Task: estimate the DFT (LDA) result for Ag2PtF6 (space group R-3) (remark: doubtful: it relaxed to a cell whose proportions differ from the given one's by over 8%).
Answer: elastic Debye temperature 144.6 K

Q: What does DFT-r2SCAN give for Zr2Si2SeS (space group P4mm)?
A: The elastic Debye temperature is 463.1 K.

Task: estimate the PET-OMAD-S (machine-learned potential) result for La5PdSn2 (space group I4/mmm).
Answer: elastic Debye temperature 165.8 K

Task: estimate the DFT-PBEsol result for Ir3Si (space group P4/mmm).
Answer: elastic Debye temperature 356.9 K

Q: What does DFT-PBEsol give for TiMo2Sb (space group Ama2)?
A: The elastic Debye temperature is 442.4 K.

Task: estimate the GFN1-xTB (tight binding) result for silver cadmium iodide (space group P-42m).
Answer: elastic Debye temperature 106.6 K

Task: estimate the DFT-PBEsol result for BaCaMg (space group I4mm).
Answer: elastic Debye temperature 185.4 K

Task: estimate the DFT-PBEsol result for Ag2LiInBr2Cl4 (space group P1).
Answer: elastic Debye temperature 144.1 K

Q: What does DFT-PBEsol give for HfTaSi (space group Ima2)?
A: The elastic Debye temperature is 400.6 K.

Q: What does PET-OMat-S (machine-learned potential) give for Na4Cd2S2TeSe (space group Cm)?
A: The elastic Debye temperature is 208.0 K.

Q: What does DFT-PBEsol give for Ba2HgO2Br2 (space group C2/m)?
A: The elastic Debye temperature is 179.4 K.

Q: What does DFT-PBEsol give for Al7N3Sb4 (space group R3)?
A: The elastic Debye temperature is 310.6 K.

Q: What does DFT-HSE06 give for Mg5S3SeTe (space group Imm2)?
A: The elastic Debye temperature is 290.4 K.

Q: What does DFT-PBEsol give for K2CaSnGeS4 (space group Cm)?
A: The elastic Debye temperature is 217.8 K.

Q: What does DFT-PBEsol give for TiNbW2N4 (space group Amm2)?
A: The elastic Debye temperature is 693.2 K.

Q: What does DFT-PBEsol give for Cs2AgBr (space group R3m)?
A: The elastic Debye temperature is 88.28 K.

Task: estimate the DFT-HSE06 result for CdHfZn (space group I4mm).
Answer: elastic Debye temperature 260.1 K

Q: What does PET-MAD-S 1.6 (machine-learned potential) give for La5TiAl2C2 (space group I4/mmm)?
A: The elastic Debye temperature is 302.3 K.

Task: estimate the DFT-PBEsol result for Ta2WGe6 (space group C222).
Answer: elastic Debye temperature 422.3 K

Task: estimate the DFT-r2SCAN result for CaAgAsO4 (space group I-4).
Answer: elastic Debye temperature 158.8 K

Q: What does DFT-PBEsol give for MgScRuCu (space group F-43m)?
A: The elastic Debye temperature is 341.0 K.

Task: estimate the DFT-PBEsol result for Cs3Au2Br (space group P4/mmm).
Answer: elastic Debye temperature 115.9 K

Task: estimate the PET-OMat-S (machine-learned potential) result for AcZn2PAsN3 (space group Cm).
Answer: elastic Debye temperature 260.2 K

Q: What does DFT-PBEsol give for Ti2MoRu (space group Fm-3m)?
A: The elastic Debye temperature is 405.4 K.

Task: estimate the DFT-r2SCAN result for Pt3PdSi2 (space group C222).
Answer: elastic Debye temperature 300.4 K

Q: What does MACE-MPA-0 (machine-learned potential) give for Sr2BiTaO6 (space group C2/m)?
A: The elastic Debye temperature is 341.8 K.

Q: What does DFT-PBEsol give for AgCu2Pt (space group Ama2)?
A: The elastic Debye temperature is 259.7 K.

Q: What does DFT-HSE06 give for CaIrGe2 (space group R-3m)?
A: The elastic Debye temperature is 237.9 K.

Task: estimate the DFT-HSE06 result for PtPd2In (space group P4/mmm).
Answer: elastic Debye temperature 259.5 K

Task: estimate the DFT-PBEsol result for KLaTe2 (space group R3m).
Answer: elastic Debye temperature 168.2 K

Q: What does DFT-PBEsol give for MgHgZn2Te4 (space group P-4m2)?
A: The elastic Debye temperature is 182.2 K.

Task: estimate the DFT-PBEsol result for Fr2MoOCl5 (space group I4mm).
Answer: elastic Debye temperature 118.4 K